Computed values

Calculations on CdHgZnSe$_{3}$(11$\bar{2}$0) (space group P3m1) (d$_{slab}$ = 4.3 Å) with GGA-PBE yield a calculated electronic band gap of 1.69 eV. Calculations on B1 NbC(001) (d$_{slab}$ = 6.7 Å) with r2SCAN meta-GGA yield a calculated electronic band gap of 0.00 eV. Measurements on bulk NbC (NaCl type, Fm-3m) find a band gap of 0 eV (a metal, no gap).